compound & case & functional & length of the Cl–Hf bond [Å] & Cl–Zn bond length to the surface [Å] & height z (z = 0 at the top heavy atom of the adsorbate-free surface) [Å] \\
\hline
bare wurtzite ZnO(10-10) & Cl atom (bonded to Hf, and to Zn of the surface; one of 4 alike) of intact adsorbed HfCl4, coverage 0.75 per nm² & r²SCAN+rVV10 & 2.55 & 2.37 & 2.0 \\